Computed values

zinc blende gallium arsenide, N_{As}-V_{As} associate, charge +1 by DFT-r2SCAN -> Bader charge of As (one atom 5.9 Å from the defect's centre) -0.66 e